Computed values

Within PET-MAD-S 1.6 (machine-learned potential), the (101) face of tetragonal Y5Sc4Rh4 [I4/m, no. 87] (film thickness 3.9 Å) is found to have a surface formation energy of 1.1 J/m^2.
Within LDA, the (10-10) face of hexagonal Ca2Pd3Sb [P63/mmc, no. 194] (film thickness 4.8 Å) is found to have a density of states within about 0.2 eV of the Fermi energy of 0.614 states/eV per atom.
Within HSE06+D3(BJ), Sb substituting for Se in AgSe2NbO7 [Cmcm] (1 in 8) (remark: doubtful: it includes the strain energy of another functional's geometry) is found to have an energy of substitution of -0.2 eV.
A Cl atom occupying an O lattice site in rhombohedral Na2LaO6I [R-3, no. 148] (1 of 18 replaced) was studied in r2SCAN+D3(BJ)-ATM (remark: doubtful: it includes the strain energy of another functional's geometry), where its energy of substitution equals 1.2 eV.
cubic calcium metasilicate perovskite [Pm-3m, no. 221] was studied in LDA, where its theoretical largest E_g near the Fermi energy equals 3.834 eV and its theoretical electronic gap between occupied and empty levels equals 3.834 eV.
Within HSE06, the (001) surface of ScAgSe2 [P212121] (13.1 Å film) is found to have a conduction band minimum below the vacuum level of 4.7 eV.
Within HSE06, monoclinic Ga4Al4N7P [Pm, no. 6] is found to have a theoretical electronic gap between occupied and empty levels of 0.731 eV.
Within rVV10, a neutral missing Ti atom in orthorhombic TiClI2 [Ama2, no. 40] (32-atom supercell) is found to have a density of states within about 0.4 eV of the Fermi energy of 0.749 states/eV per atom, a near-E_F spin polarization of 9.99 %, a total magnetic moment per cell of 0.574 μ_B and a maximum local spin moment of 0.321 μ_B.
orthorhombic Hf4Ti2Si3Ge [Amm2, no. 38] was studied in PET-OMat-S (machine-learned potential), where its v_t (polycrystal) equals 3.030 km s⁻¹ and its Debye temperature (elastic) equals 386.2 K.
A neutral missing In atom in a sheet of InSb2Se (36-atom supercell) was studied in HSE06 (remark: doubtful), where its work function φ equals 5.4 eV.
The (100) face of monoclinic IrSiTe [P21/c, no. 14] (film thickness 17.3 Å) was studied in r2SCAN, where its theoretical band gap equals 0.6 eV.
Within r2SCAN, the (11-20) face of rhombohedral Mg2STe [R3m, no. 160] (film thickness 8.5 Å) is found to have a valence band maximum below the vacuum level of 6.0 eV.
Within vdW-DF3-opt1, a two-dimensional structure of orthorhombic TaNiTe2 [Pmna, no. 53] (2-layer) is found to have a work function φ of 4.4 eV.
Within r2SCAN+D3(BJ), the (11-20) face of hexagonal AgIn3 [P-6m2, no. 187] (film thickness 8.1 Å) is found to have a density of states within about 0.2 eV of the Fermi energy of 0.417 states/eV per atom.
orthorhombic Ge3GaSi32 [Fmm2, no. 42] was studied in r2SCAN, where its lattice constant a equals 9.416 angstrom, its b lattice parameter equals 11.63 angstrom and its unit cell dimension c equals 28.30 angstrom.
Within LDA, trigonal Y2ZrN3 [P-3m1, no. 164] (remark: doubtful: it includes the strain energy of another functional's geometry) is found to have an E_f of -2.1 eV per atom.
Within PET-OMat-S+D3(BJ) (machine-learned potential), a two-dimensional structure of monoclinic gallium(II) sulfide [C2/m, no. 12] (1-layer-thick film) is found to have an energy of cleavage of 0.3 J/m^2.
A Pt atom occupying a Pd lattice site in B2 PdAl [Pm-3m, no. 221] (1 of 16 replaced) was studied in r2SCAN+rVV10, where its energy of substitution equals -0.3 eV.
tetragonal hafnium monosulfide [I41md, no. 109] was studied in PET-OMat-S (machine-learned potential), where its E_f equals -1.4 eV per atom.
trigonal Y2Pt3PdGa2 [P3m1, no. 156] was studied in r2SCAN, where its lattice constant a equals 4.350 angstrom and its unit cell dimension c equals 9.107 angstrom.
The (001) face of L-Mg2NF (film thickness 7.5 Å) was studied in HSE06, where its theoretical lowest direct bandgap equals 3.191 eV.
A Bi atom occupying a Mo lattice site (site 2 of 2) in orthorhombic TiMo2TaSe8 [Pmm2, no. 25] (1 of 8 replaced) was studied in r2SCAN+rVV10, where its lattice constant a equals 3.429 angstrom, its b lattice parameter equals 12.92 angstrom, its unit cell dimension c equals 5.954 angstrom, its mean dopant–neighbour distance over the 6 closest atoms equals 2.830 angstrom and its per-atom volume change ΔV/V_0 equals 2.805 %.
The (11-20) face of trigonal InGeGaTe3 [P3m1, no. 156] (film thickness 4.2 Å) was studied in WC, where its conduction band minimum below the vacuum level equals 4.3 eV.
The (010) surface of Li2CaI4 [C2/m] (11.4 Å film) was studied in PET-OMat-S (machine-learned potential), where its surface formation energy equals 0.2 J/m^2.